RPBE run on Cu-for-Al substitution at the Σ3 (112)[1-10] STGB of L1_2 Al3Sc, 1 solute atom per 1.64 nm² (remark: not checked against measurements; the cut leaves faces that lie above the crystal's plain ones) finished: Rice-Wang change in the work of separation per solute atom (negative if embrittling) (solute left where the cleavage finds it) = 0.34 eV
RPBE ΔSCF on r²SCAN+rVV10 geometries run on adsorbate-free Mo (110) facet, Al atom (bonded to 3 C, and to 3 Mo of the surface) of intact adsorbed AlMe3, adsorbate coverage of 0.89 per nm² (remark: its lab check passed, but had no case like this; its calibration, in a metal, may not carry over; at best metastable, as a reacted form is lower) finished: core-level Al 2p3/2 binding energy (from the Fermi level, calibrated to one measured line) = 72.25 eV
rev-vdW-DF2 run on a bilayer of WSSe (S-W-Se from the bottom) on WSSe (Se-W-S from the bottom) in AbA BcB stacking, sites lettered from the bottom, anions in capitals, doped by two symmetric gates, carriers at 300 K, atoms held fixed, steps are vacuum above minus below, each extrapolated to the plane midway between the outermost atoms (remark: the same calculation in r2SCAN+rVV10 missed its lab check) finished: electrostatic potential step with 3×10¹³ electrons per cm² = -25.4 mV
r²SCAN+rVV10 run on Si(100)-(2×1), with one NH2 and one H on each dimer, and every NH2 on the same side of the row, reaction N-H* + Hf(NEtMe)4 → N-Hf(NEtMe)3* + HNEtMe (first ligand exchange), 1.18 nm² cell (remark: this method missed its lab check on barriers; crowded by its periodic images) finished: activation barrier (from the adsorbed state) = 0.39 eV, transition-state energy (relative to the separated reactants) = -0.55 eV, reverse barrier (from the adsorbed products) = 0.55 eV
ωB97M-V//ωB97X-D3(BJ) run on gaseous TiMe4, name: tetramethyltitanium finished: Ti 3d share of the extra electron's orbital in the relaxed anion = 90 %, H 1s share of the extra electron's orbital in the relaxed anion = 5 %, root-mean-square radius of the extra electron's orbital in the relaxed anion = 1.1 Å
HSE06 run on hydrogen interstitial close to the amorphous HfO2/amorphous InGaZn4O7 interface, host a-InGaZn4O7, depth from interface 1: 5.8 Å, bonded neighbors: 1 O at q = +1, 1 In at q = -1 (remark: one site in one model) finished: net spin moment (charge state -1) = 0.00 μB, length of the H atom's shortest bond, to In (charge state -1) = 1.756 Å, intrinsic atomic orbital (IAO) charge of the H atom (charge state -1) = -0.22 e
HSE06 on r²SCAN geometries run on β-Ga2O3 (C2/m) with Hf on 4.17% of the Ga sites (1.6×10²¹ cm⁻³), periodic array of neutral dopants, site beside 6 O, at the undoped r2SCAN lattice, site symmetry m, no spin-orbit coupling (remark: this method missed its lab check) finished: rise of the absorption edge (undoped host with as many electrons in rigid bands) = 1.395 eV, optical effective mass (undoped host with as many electrons in rigid bands) = 0.466 m_e, unscreened plasma energy (undoped host with as many electrons in rigid bands) = 2.17 eV
r²SCAN+rVV10 run on NH2/NH-terminated β-Si3N4(0001) (6.0 NH2 nm⁻², 6.0 NH nm⁻²), band of the bend of NH bonded to two Si (one mode per cell) at the reacting site after the step N-H* + SiMe3Cl → N-SiMe3* + HCl, simulation cell of 1.5 nm² (remark: such values missed their lab check in r2SCAN+rVV10; the product may have lower forms) finished: harmonic wavenumber = 1274 cm-1
rev-vdW-DF2 run on elementary step CH3C(O)CHC(CH2)O* + * → CH3C(CH)O* + CH2CO* on Cu(111) finished: C-C distance in the transition state (breaking bond) = 2.54 Å, magnitude of the transition state's imaginary frequency (rigid slab) = 152 cm-1, net Bader charge on the adsorbate in the transition state = -0.78 e, zero-point correction to the forward barrier = -0.09 eV
rev-vdW-DF2 run on dissociation of adsorbed CH3CHC(O)CHCCHC into adsorbed CH2CHC(O)CHCCHC and H on Ru(0001) finished: C-H distance in the transition state (breaking bond) = 1.39 Å, magnitude of the transition state's imaginary frequency (rigid slab) = 479 cm-1, net Bader charge on the adsorbate in the transition state = -1.34 e, zero-point correction to the forward barrier = -0.12 eV
r²SCAN run on amorphous InGaZnO4 quenched at 3 K/ps, Ga atom (bonded to 5 O; 3.16 Å from the defect) at an O vacancy holding one H (charge -1; as H on metal; the missing O was bonded to 2 Ga and 2 Zn; nearest metals Zn at 1.3 Å, Zn at 1.6 Å, Ga at 2.3 Å, In at 2.8 Å and Ga at 3.2 Å) (remark: not checked against measurements; a learned potential made the glass; it may ionize in a larger cell; metals trap two of the electrons, and in HSE06 such forms are almost never as stable as charge +1; without the cell's charged background, about 0.2 eV higher per unit of positive charge; with the core hole its sign may differ) finished: initial-state Ga 1s binding-energy shift (relative to its element's mean in the defect-free film) = -0.24 eV, initial-state Ga 1s binding-energy shift (relative to the same atom without the defect) = -0.16 eV
r²SCAN+rVV10 run on sphalerite-structure Al0.75Sc0.25N:In (4.17 at.% of cations), fully relaxed, single Al34Sc12In2N48 SQS finished: effective coordination number of Al = 4.0, mean bond length of Al = 1.908 Å, effective coordination number of Sc = 4.0, mean bond length of Sc = 2.068 Å, effective coordination number of In = 4.0, mean bond length of In = 2.126 Å
RPBE//rev-vdW-DF2 run on surface reaction AlFI2* → AlFI* + I* on the Al-terminated γ-TiAl(110) surface finished: activation barrier from the adsorbed reactant = 0.17 eV, energy of the transition state relative to the gas-phase reactant = -1.34 eV
PW6B95-D3(BJ)//ωB97X-D3(BJ) run on gas-phase reaction Al(CH3)3 + Si(OH)3(Si(OH)3) → Al(Si(OH)3)(CH3)2 + Si(OH)3(CH3), second reactant: a molecular model of an oxygen vacancy, which is an Si-Si bond; surface modeled: silica (remark: not checked against measurements; another of the model's groups binds in the highest saddle, which may lie too low) finished: transition-state enthalpy at 298 K (relative to the separated reactants, singlet path, step 1 of 2) = 14.4 kJ/mol
PBEsol run on Y3Tl5 in Cmcm, r2SCAN structure, axes b < a < c finished: product ρλ of resistivity and mean free path (constant mean free path, along a) = 22.1 ×10⁻¹⁶ Ω m², product ρλ of resistivity and mean free path (constant mean free path, along b) = 25.4 ×10⁻¹⁶ Ω m², product ρλ of resistivity and mean free path (constant mean free path, along c) = 23.3 ×10⁻¹⁶ Ω m², product ρλ of resistivity and mean free path (constant mean free path, from the conductivity's mean over directions) = 23.5 ×10⁻¹⁶ Ω m²
r²SCAN+rVV10 run on short-circuited metal-insulator-metal stack (metal: Ag(111), insulator: wurtzite GaN(0001)), tFE = 8 cation layers, Ag (FCC) strained to match the FE, single domain, abrupt metal/FE interfaces (remark: the same calculation in HSE06 missed its lab check; in GaN, electron barriers came out too high and hole barriers too low) finished: electron barrier (interface that the polarization points away from) = 1.87 eV, electron barrier (interface that the polarization points toward) = 1.00 eV, hole barrier (interface that the polarization points away from) = 0.48 eV, hole barrier (interface that the polarization points toward) = 1.35 eV